Simulation summary

[ωB97X-D3(BJ)] gaseous RhH(CH2CHCH2)Br(CO): dipole moment μ = 5.61 D
[binary-encounter-Bethe (BEB) theory on Hartree-Fock orbitals with an ωB97M-V threshold] gaseous GeCp2, name: bis(cyclopentadienyl)germanium (remark: this method missed its lab check): total electron ionization (EI) cross-section maximum = 25.8 Å²
[rev-vdW-DF2] pristine α-Al₂O₃(1-102), ordered monolayer of the carboxylic acid C11H5F17O2 (R-COOH → RCOO* + H*, R = 1H,1H,2H,2H-perfluorodecyl, H* on a surface anion), 2.05 molecules per nm², 1 per cell (remark: this kind of calculation missed its lab check; such changes were mostly too negative): change in work function after coating, taken as the vacuum-level step with band bending neglected = -1.11 eV
[rev-vdW-DF2] (0001) facet of Ti₅Si₃, Si/Ti-terminated, with adsorbed SiF, 1.44 nm² cell (remark: the program warned about an electronic state): φ (coverage 0.7 nm⁻²) = 4.89 eV, mean net charge per adsorbate from Bader analysis, coverage 0.7 per nm² = -0.70 e, φ (coverage 4.2 nm⁻²) = 5.72 eV, φ (coverage 5.6 nm⁻²) = 5.93 eV, φ (coverage 6.3 nm⁻²) = 5.84 eV, φ (coverage 8.3 nm⁻²) = 6.18 eV